Calculated properties

Crystal & Symmetry & Method & ΔH_mix relative to RbAlS2 (Ama2) and RbAlSe2 (Ama2) [meV per atom] \\
\hline
Rb2Al2Se3S & Pm & r2SCAN & -2.115 \\